PET-OMat-S (machine-learned potential) run on Ca1 Ir1 La2 in R-3m finished: stiffness matrix element C44 = 8.07 GPa, polycrystalline Poisson's ratio ν (Hill average) = 0.301, longitudinal sound speed in the polycrystalline material = 2.556 km/s, transverse elastic wave velocity in the polycrystal = 1.363 km/s, Debye temperature from elastic wave velocities = 135.3 K
GGA-PBEsol run on Mg1 Pb1 S3 Sn1 in P3m1 finished: stiffness matrix element C44 = 45.78 GPa, polycrystalline Poisson's ratio ν (Hill average) = 0.286, longitudinal sound speed in the polycrystalline material = 4.434 km/s, transverse elastic wave velocity in the polycrystal = 2.429 km/s, Debye temperature from elastic wave velocities = 286.2 K
MACE-MPA-0 (machine-learned potential) run on Ca1 Ir1 Ni1 P2 in I-4m2 finished: stiffness matrix element C44 = 46.39 GPa, polycrystalline Poisson's ratio ν (Hill average) = 0.289, longitudinal sound speed in the polycrystalline material = 4.400 km/s, transverse elastic wave velocity in the polycrystal = 2.395 km/s, Debye temperature from elastic wave velocities = 320.5 K
MACE-MPA-0 (machine-learned potential) run on Cd4 Hg1 O5 in I4/m finished: stiffness matrix element C44 = 38.71 GPa, polycrystalline Poisson's ratio ν (Hill average) = 0.374, longitudinal sound speed in the polycrystalline material = 4.325 km/s, transverse elastic wave velocity in the polycrystal = 1.939 km/s, Debye temperature from elastic wave velocities = 270.6 K
GGA-PBEsol run on Ag1 Ir1 La2 in R3m finished: stiffness matrix element C44 = 26.27 GPa, polycrystalline Poisson's ratio ν (Hill average) = 0.344, longitudinal sound speed in the polycrystalline material = 3.100 km/s, transverse elastic wave velocity in the polycrystal = 1.511 km/s, Debye temperature from elastic wave velocities = 166.8 K
PET-OMat-S (machine-learned potential) run on Ir2In3 in P-3m1 finished: stiffness matrix element C44 = 43.46 GPa, polycrystalline Poisson's ratio ν (Hill average) = 0.327, longitudinal sound speed in the polycrystalline material = 3.918 km/s, transverse elastic wave velocity in the polycrystal = 1.987 km/s, Debye temperature from elastic wave velocities = 244.6 K
PET-OMat-S+D3(BJ) (machine-learned potential) run on Cd3Be2S4Te in R3m finished: stiffness matrix element C44 = 12.25 GPa, polycrystalline Poisson's ratio ν (Hill average) = 0.374, longitudinal sound speed in the polycrystalline material = 4.297 km/s, transverse elastic wave velocity in the polycrystal = 1.930 km/s, Debye temperature from elastic wave velocities = 231.0 K
GGA-PBEsol run on TiMo3CN3 in P3m1 finished: stiffness matrix element C44 = 255.8 GPa, polycrystalline Poisson's ratio ν (Hill average) = 0.216, longitudinal sound speed in the polycrystalline material = 9.107 km/s, transverse elastic wave velocity in the polycrystal = 5.483 km/s, Debye temperature from elastic wave velocities = 843.2 K
r²SCAN+rVV10 run on Ge3 S2 Se4 in P3m1 finished: stiffness matrix element C44 = 9.19 GPa, polycrystalline Poisson's ratio ν (Hill average) = 0.260
PET-OMat-S (machine-learned potential) run on CoNi2InSb in P3m1 finished: stiffness matrix element C44 = 52.01 GPa, polycrystalline Poisson's ratio ν (Hill average) = 0.327, longitudinal sound speed in the polycrystalline material = 4.669 km/s, transverse elastic wave velocity in the polycrystal = 2.365 km/s, Debye temperature from elastic wave velocities = 315.1 K
PET-OMat-S (machine-learned potential) run on Cu1 Ga2 Pd2 Sc1 in P-3m1 finished: stiffness matrix element C44 = 16.11 GPa, polycrystalline Poisson's ratio ν (Hill average) = 0.406, longitudinal sound speed in the polycrystalline material = 4.213 km/s, transverse elastic wave velocity in the polycrystal = 1.676 km/s, Debye temperature from elastic wave velocities = 224.7 K
HSE run on Hg1 La1 Y1 Zn1 in F-43m finished: stiffness matrix element C44 = 32.78 GPa, polycrystalline Poisson's ratio ν (Hill average) = 0.303, longitudinal sound speed in the polycrystalline material = 3.478 km/s, transverse elastic wave velocity in the polycrystal = 1.850 km/s, Debye temperature from elastic wave velocities = 205.7 K
SevenNet-0 (machine-learned potential) run on In2 Rh1 Zn1 in P4/mmm finished: stiffness matrix element C44 = 14.36 GPa, polycrystalline Poisson's ratio ν (Hill average) = 0.468, longitudinal sound speed in the polycrystalline material = 3.467 km/s, transverse elastic wave velocity in the polycrystal = 0.850 km/s, Debye temperature from elastic wave velocities = 109.9 K
HSE run on Ag3 Na1 S4 Zr1 in P-43m finished: stiffness matrix element C44 = 10.51 GPa, polycrystalline Poisson's ratio ν (Hill average) = 0.304, longitudinal sound speed in the polycrystalline material = 3.522 km/s, transverse elastic wave velocity in the polycrystal = 1.868 km/s, Debye temperature from elastic wave velocities = 210.2 K
PET-OMAD-S (machine-learned potential) run on Ba1 C4 Mg3 N8 in R-3m finished: stiffness matrix element C44 = 13.32 GPa, highest Γ-point phonon frequency of the simulation cell = 2072 cm^-1, polycrystalline Poisson's ratio ν (Hill average) = 0.339
PET-OMAD-S (machine-learned potential) run on K2 Li2 Se1 Te1 in P4mm finished: stiffness matrix element C44 = 12.33 GPa, polycrystalline Poisson's ratio ν (Hill average) = 0.242, longitudinal sound speed in the polycrystalline material = 3.592 km/s, transverse elastic wave velocity in the polycrystal = 2.095 km/s, Debye temperature from elastic wave velocities = 232.4 K